With SevenNet-0 (machine-learned potential), we obtain for Al6NP5 (C222) a Voigt–Reuss–Hill shear modulus of 35.95 GPa, a Young's modulus E in the Hill approximation of 96.26 GPa, a Poisson's ratio (Hill) of 0.339, a Vickers hardness predicted by an empirical model of 5.428 GPa, a polycrystalline longitudinal sound velocity of 7.749 km s⁻¹ and a polycrystalline transverse sound velocity of 3.826 km s⁻¹.